HSE06 predicts that HfPtAu₂ (P4/mmm, no. 123) has a lowest optical phonon at the zone centre (negative if imaginary) of 17.81 cm⁻¹.